Within r2SCAN+rVV10, the band of the rock of SiH2 bonded to two Si (mixed with the wag of H bonded to two Si; motion of the slab's own bonds; one mode per cell) at the reacting site after the step Si2H6(g) → Si2H5* + H* (at the two atoms of one dimer (bare Si and bare Si)) on clean Si(001)-(2×1) surface (2.4 nm² supercell) (remark: not checked against measurements; this method's intensities are noisy on Si and Ge, and weak ones by twofold or more; the product may have lower forms) is found to have an absolute IR intensity A per cell (E-field perpendicular to the surface) of 1.1 km/mol.